DFT results

When tetragonal Ca5 Si3 (I4/mcm) is calculated with r2SCAN, the 1D u_rms(Ca) at 0 K is 0.055 angstrom and the 1D u_rms(Si) at 0 K is 0.057 angstrom.
When Ca5MnS6 (C2/m) is calculated with r2SCAN, the 1D u_rms(Ca) at 0 K is 0.050 angstrom, the 1D u_rms(Mn) at 0 K is 0.057 angstrom and the 1D u_rms(S) at 0 K is 0.052 angstrom.
We ran r2SCAN on tetragonal Ba1 Co1 Nd2 S5 (I4/mcm) and found that its 1D u_rms(Ba) at 0 K is 0.042 angstrom, its 1D u_rms(Nd) at 0 K is 0.036 angstrom, its 1D u_rms(Co) at 0 K is 0.044 angstrom and its 1D u_rms(S) at 0 K is 0.055 angstrom.
When orthorhombic Al1 Hf3 N1 (Cmcm) is calculated with r2SCAN, the 1D u_rms(Hf) at 0 K is 0.028 angstrom, the 1D u_rms(Al) at 0 K is 0.048 angstrom and the 1D u_rms(N) at 0 K is 0.051 angstrom.
We ran r2SCAN+rVV10 on monoclinic MnPS3 (manganese thiophosphate) (C2/m) and found that its 1D u_rms(Mn) at 0 K is 0.053 angstrom, its 1D u_rms(P) at 0 K is 0.046 angstrom and its 1D u_rms(S) at 0 K is 0.054 angstrom.
We ran r2SCAN+U on monoclinic Ca2 Fe1 O6 Sb1 (P21/c) and found that its 1D u_rms(Ca) at 0 K is 0.048 angstrom, its 1D u_rms(Fe) at 0 K is 0.038 angstrom, its 1D u_rms(Sb) at 0 K is 0.028 angstrom and its 1D u_rms(O) at 0 K is 0.056 angstrom.
We ran r2SCAN on orthorhombic Ca1 Ga2 Ni1 (Cmcm) and found that its 1D u_rms(Ca) at 0 K is 0.053 angstrom, its 1D u_rms(Ni) at 0 K is 0.044 angstrom and its 1D u_rms(Ga) at 0 K is 0.045 angstrom.
We ran r2SCAN+rVV10 on monoclinic B1 Se3 Tl3 (P21/m) and found that its 1D u_rms(Tl) at 0 K is 0.049 angstrom, its 1D u_rms(B) at 0 K is 0.065 angstrom and its 1D u_rms(Se) at 0 K is 0.054 angstrom.
We ran r2SCAN+rVV10 on orthorhombic As1 B1 Ba1 S4 (Pnma) and found that its 1D u_rms(Ba) at 0 K is 0.043 angstrom, its 1D u_rms(B) at 0 K is 0.062 angstrom, its 1D u_rms(As) at 0 K is 0.047 angstrom and its 1D u_rms(S) at 0 K is 0.059 angstrom.
We ran r2SCAN on monoclinic F7 Sm1 Zr1 (P21/c) and found that its 1D u_rms(Sm) at 0 K is 0.032 angstrom, its 1D u_rms(Zr) at 0 K is 0.035 angstrom and its 1D u_rms(F) at 0 K is 0.069 angstrom.
When rhombohedral Ca1 Cl8 Mn3 (R-3m) is calculated with r2SCAN+U+rVV10, the 1D u_rms(Ca) at 0 K is 0.059 angstrom, the 1D u_rms(Mn) at 0 K is 0.054 angstrom and the 1D u_rms(Cl) at 0 K is 0.059 angstrom.
When monoclinic B2 O5 Th1 (C2/c) is calculated with r2SCAN, the 1D u_rms(Th) at 0 K is 0.028 angstrom, the 1D u_rms(B) at 0 K is 0.055 angstrom and the 1D u_rms(O) at 0 K is 0.065 angstrom.
When monoclinic C6 Fe1 K1 Li3 O12 (C2/c) is calculated with r2SCAN+U, the 1D u_rms(K) at 0 K is 0.082 angstrom, the 1D u_rms(Li) at 0 K is 0.089 angstrom, the 1D u_rms(Fe) at 0 K is 0.048 angstrom, the 1D u_rms(C) at 0 K is 0.061 angstrom and the 1D u_rms(O) at 0 K is 0.070 angstrom.
When MgCoGaO4 (P4122) is calculated with r2SCAN+U, the 1D u_rms(Mg) at 0 K is 0.046 angstrom, the 1D u_rms(Co) at 0 K is 0.032 angstrom, the 1D u_rms(Ga) at 0 K is 0.034 angstrom and the 1D u_rms(O) at 0 K is 0.049 angstrom.
When rhombohedral Ce3 La4 N8 Y1 (R-3m) is calculated with r2SCAN, the 1D u_rms(La) at 0 K is 0.033 angstrom, the 1D u_rms(Ce) at 0 K is 0.032 angstrom, the 1D u_rms(Y) at 0 K is 0.036 angstrom and the 1D u_rms(N) at 0 K is 0.067 angstrom.
We ran r2SCAN+rVV10 on trigonal Cl6 Mg1 Rb1 Sc1 (P-31c) and found that its 1D u_rms(Rb) at 0 K is 0.058 angstrom, its 1D u_rms(Mg) at 0 K is 0.064 angstrom, its 1D u_rms(Sc) at 0 K is 0.053 angstrom and its 1D u_rms(Cl) at 0 K is 0.068 angstrom.
When Er2Y5Pd2Te2 (Imm2) is calculated with r2SCAN, the 1D u_rms(Er) at 0 K is 0.038 angstrom, the 1D u_rms(Y) at 0 K is 0.042 angstrom, the 1D u_rms(Pd) at 0 K is 0.045 angstrom and the 1D u_rms(Te) at 0 K is 0.038 angstrom.
When orthorhombic Nb4 Si1 Te4 (Pbam) is calculated with r2SCAN+rVV10, the 1D u_rms(Nb) at 0 K is 0.034 angstrom, the 1D u_rms(Si) at 0 K is 0.042 angstrom and the 1D u_rms(Te) at 0 K is 0.038 angstrom.
We ran r2SCAN+rVV10 on trigonal Mn1 O6 Pd2 (P-31m) and found that its 1D u_rms(Mn) at 0 K is 0.036 angstrom, its 1D u_rms(Pd) at 0 K is 0.030 angstrom and its 1D u_rms(O) at 0 K is 0.051 angstrom.
When K2Y4Cu4Se9 (C2/m) is calculated with r2SCAN, the 1D u_rms(K) at 0 K is 0.065 angstrom, the 1D u_rms(Y) at 0 K is 0.041 angstrom, the 1D u_rms(Cu) at 0 K is 0.054 angstrom and the 1D u_rms(Se) at 0 K is 0.043 angstrom.
We ran r2SCAN+U on triclinic Co1 Mg1 O8 P2 Sr1 (P-1) and found that its 1D u_rms(Sr) at 0 K is 0.042 angstrom, its 1D u_rms(Mg) at 0 K is 0.056 angstrom, its 1D u_rms(Co) at 0 K is 0.042 angstrom, its 1D u_rms(P) at 0 K is 0.041 angstrom and its 1D u_rms(O) at 0 K is 0.058 angstrom.
When low cristobalite (silicon(IV) oxide) is calculated with r2SCAN, the 1D u_rms(Si) at 0 K is 0.044 angstrom and the 1D u_rms(O) at 0 K is 0.063 angstrom.
We ran r2SCAN on Rh (Fm-3m) and found that its 1D u_rms(Rh) at 0 K is 0.032 angstrom.
When BaZn2Si2 (I4/mmm) is calculated with r2SCAN, the 1D u_rms(Ba) at 0 K is 0.037 angstrom, the 1D u_rms(Zn) at 0 K is 0.048 angstrom and the 1D u_rms(Si) at 0 K is 0.052 angstrom.